DFT results

Au4Ag2CdSn2 in Cm
functional: r2SCAN meta-GGA
average distance between Cd and its 11 nearest neighbours: 3.001 angstrom
average distance between Sn and its 11 nearest neighbours: 3.023 angstrom